DFT results

When an Os substitutional on Hf (Os_Hf) in monoclinic hafnium oxide (charge 0, spin 1, about C1 symmetry, nucleus: O with 1 Os at 1.94 Å and 2 Hf at 2.06 to 2.17 Å, 1.94 Å from the atom with the most spin) is calculated with hybrid DFT (HSE06), the ¹⁷O isotropic hyperfine coupling constant is -3.79 MHz, the anisotropic part b of the ¹⁷O hyperfine interaction (A∥ = a_iso + 2b) is -5.27 MHz, the ¹⁷O quadrupolar coupling constant CQ is -4.14 MHz, the electric field gradient asymmetry parameter is 0.41, the integrated spin magnetization in the atom's Voronoi volume is 0.112 electrons and the integrated s spin density inside the atomic PAW sphere is 0.001 electrons.
When the reaction O-GaMe2* + tBuOH → O-GaMe(OtBu)* + CH4 (co-reactant's ligand exchange; following O-H* + GaMe3 → O-GaMe2* + CH4; the grafted Ga is bonded to one O and one OH of the surface) on α-cristobalite SiO₂(101) with a single-silanol surface concentration of 4.9 × 10¹⁴ cm⁻² (calculated in a cell of 1.63 square nanometers) is calculated with r2SCAN+rVV10, the lower bound on the imaginary frequency of the transition state is 1150 cm^-1.